Calculated properties

- Ti$_4$Nb$_3$Pd in Pmmm, no. 47: DFT (r2SCAN) (remark: metallic, and in good metals electrons carry most of the heat) bulk over shear modulus 5.54, longitudinal sound speed 4.85 km/s, transverse sound speed 1.85 km/s, mean sound speed 2.10 km/s, Debye temperature 244 K, minimum lattice thermal conductivity 0.72 W/(m K)
- Sc3PdCu2 in P-3m1: DFT (r2SCAN) mean Bader basin volume (Sc) 11.3 Å³, mean Bader basin volume (Pd) 26.4 Å³, mean Bader basin volume (Cu) 21.6 Å³
- Tl$_2$ZrBr$_4$Cl$_2$ in C2/m, no. 12: r2SCAN+rVV10 formation energy -1.5 eV/atom
- CeCuNTe in P4/nmm, no. 129: DFT (r2SCAN) electrons per atom (filled shells, N 2p) 3.7, band centre from the valence band top (filled shells, N 2p) -2.84 eV, electrons per atom (filled shells, Te 5s) 1.7, band centre from the valence band top (filled shells, Te 5s) -11.93 eV, electrons per atom (filled shells, Te 5p) 4.6, band centre from the valence band top (filled shells, Te 5p) -3.48 eV
- LaNi$_2$P$_2$ in I4/mmm, no. 139: DFT (r2SCAN) band centre from the Fermi level (filled shells, P 3p) -4.28 eV
- Ta$_6$MoOs in I4/mmm, no. 139: DFT (r2SCAN) plasma frequency 6.17 eV, rms Fermi velocity 6.66 ×10⁵ m/s, resistivity times mean free path 9.14 ×10⁻¹⁶ Ω m², lowest plasma frequency 4.90 eV, highest plasma frequency 6.72 eV, resistivity times mean free path along best axis 7.78 ×10⁻¹⁶ Ω m²
- RhPd$_2$Sn$_4$ in C2/m, no. 12: DFT (r2SCAN) theoretical band gap with spin-orbit coupling 0.00 eV
- CaMnIn$_4$S$_8$ in R3m, no. 160: DFT (r2SCAN) shear modulus 15.8 GPa, Young's modulus 43.9 GPa, Poisson ratio 0.39, density 4.08 g/cm³, hydrostatic bulk modulus 66.6 GPa, universal anisotropy index 2.8